Calculated properties

Compound	Symmetry	Theory	Remark	Calculated E_gap [eV]
La2NiTiO6	R-3	HSE06	not the ground state	4.25